LiNa$_3$O$_4$ (Amm2, orthorhombic) by SCAN+rVV10 (remark: doubtful: it includes the strain energy of another functional's geometry) -> ΔE$_{mix}$ vs. P42/mnm LiO and P42/mnm NaO 24.71 meV/atom
LiNaO$_2$ (Cmmm, orthorhombic) by SCAN+rVV10 (remark: doubtful: it includes the strain energy of another functional's geometry) -> ΔE$_{mix}$ vs. P42/mnm LiO and P42/mnm NaO 19.94 meV/atom